First-principles data

rhombohedral Ag1 Se8 Ti4 (space group R-3m); r2SCAN meta-GGA; states at the Fermi level 0.37 per eV per atom
orthorhombic B1 Ba1 Pt2 (space group Ima2); r2SCAN meta-GGA; states at the Fermi level 0.45 per eV per atom
cubic Be13 La1 (space group Fm-3c); r2SCAN meta-GGA; states at the Fermi level 0.20 per eV per atom
hexagonal Ca2 Cu3 Ga6 (space group P-62m); r2SCAN meta-GGA; states at the Fermi level 0.31 per eV per atom
tetragonal Cu2 In1 Pd5 (space group I4/mmm); r2SCAN meta-GGA; states at the Fermi level 0.54 per eV per atom
orthorhombic Ag2 Ba1 Sb1 Se4 (space group I222); r2SCAN+rVV10; states at the Fermi level 0.20 per eV per atom
trigonal Al8 Hf1 Zr3 (space group P3m1); r2SCAN meta-GGA; states at the Fermi level 0.29 per eV per atom
Ca4MgZn3 (space group R-3m); r2SCAN meta-GGA; states at the Fermi level 0.69 per eV per atom
tetragonal Ba4 In3 Zn1 (space group P4/mmm); r2SCAN meta-GGA; states at the Fermi level 0.76 per eV per atom
tetragonal Mg2 Pt2 Rh1 Sc5 (space group P4/mbm); r2SCAN meta-GGA; states at the Fermi level 0.69 per eV per atom
tetragonal Ag1 Ni4 Sc5 (space group P4/mmm); r2SCAN meta-GGA; states at the Fermi level 0.74 per eV per atom
tetragonal Au5 Cu2 Zn1 (space group I4/mmm); r2SCAN meta-GGA; states at the Fermi level 0.29 per eV per atom
monoclinic Cu4 Ni1 Zn1 (space group C2/m); r2SCAN meta-GGA; states at the Fermi level 0.38 per eV per atom
Ca13Rh2 (space group P-1); r2SCAN meta-GGA; states at the Fermi level 0.87 per eV per atom
tetragonal Ag12 La1 (space group I4/mmm); r2SCAN meta-GGA; states at the Fermi level 0.31 per eV per atom
Ba2AsSe4 (space group P21/m); r2SCAN+rVV10; states at the Fermi level 0.36 per eV per atom